tetragonal Cs2 F2 I4 V1 (I4/mmm) by PET-OMat-S (machine-learned potential) (remark: without LO-TO splitting) → highest zone-center phonon frequency 688 cm-1
trigonal magnesium lanthanum iron antimonide MgLaFe2Sb2 (P-3m1) by PET-OMat-S (machine-learned potential) (remark: without LO-TO splitting) → highest zone-center phonon frequency 286 cm-1
tetragonal Co-Ni-Cu compound CoNi12Cu3 (P4/mmm) by EAM (force field) (remark: without LO-TO splitting) → highest zone-center phonon frequency 313 cm-1
monoclinic Ge3 Si5 Sn8 (Pm) by PET-OMAD-S (machine-learned potential) (remark: without LO-TO splitting) → highest zone-center phonon frequency 402 cm-1
6H-Ba4Ta2O9 (P63/m), -1.2% uniaxial strain parallel to [1-100] by PBEsol (remark: without LO-TO splitting) → highest zone-center phonon frequency 792 cm-1
monoclinic Ir-Tl compound Ir2Tl5 (C2/c) by PET-OMat-S (machine-learned potential) (remark: without LO-TO splitting) → highest zone-center phonon frequency 143 cm-1
tetragonal mercury fluoride HgF (I4/mmm), P = 0.5 GPa by HSE06+D3 (remark: without LO-TO splitting) → highest zone-center phonon frequency 356 cm-1
WPd (P4/nmm) by PBEsol (remark: without LO-TO splitting) → highest zone-center phonon frequency 192 cm-1
orthorhombic C14H9I (Pnma) by rVV10 (remark: without LO-TO splitting) → highest zone-center phonon frequency 3115 cm-1
cubic Zr-Pt compound ZrPt7 (Fm-3m) by PET-OMAD-S (machine-learned potential) (remark: without LO-TO splitting) → highest zone-center phonon frequency 186 cm-1
trigonal Nb-W-Mo compound Nb3W2Mo4 (P-3m1) by PBEsol (remark: without LO-TO splitting) → highest zone-center phonon frequency 258 cm-1
4H-Ge (P63/mmc) by Tersoff (force field) (remark: without LO-TO splitting) → highest zone-center phonon frequency 330 cm-1; vs experimental value: Ge (diamond, Fd-3m): highest zone-centre phonon 300.7 cm⁻¹ (single crystal, 298 K, Raman scattering)